- zinc blende GaAs, carbon-on-arsenic substitution next to a selenium-on-arsenic substitution, charge state 0, Cs symmetry: r²SCAN average C–Ga bond length (4 bonds of the defect C, 64-site supercell, single k-point) 2.052 Å, total magnetic moment (spin contribution) 0 μB